DFT results

## HfNi2B2 (I4/mmm), point defect Zr_Hf, on 1 of 5 sublattice sites
r²SCAN results
a-axis lattice constant: 3.412 Å
c: 8.708 Å
average distance from the impurity site to the 16 nearest atoms: 2.674 Å
ΔV_atom/V_atom: 0.384 %

## CuBiS2 (R-3m)
r²SCAN results
a-axis lattice constant: 4.190 Å
c: 21.43 Å
density ρ: 5.147 g/cm3
nearest-neighbor distance averaged over all atoms: 2.287 Å
min. internuclear distance: 2.107 Å
measured: CuBiS2 (emplectite, Pnma): density = 6.38 g/cm³ (298 K)